Computed values

PBEsol gives MnNaCs2F6 [Fm-3m] a magnetic moment of 0.4 μB per atom.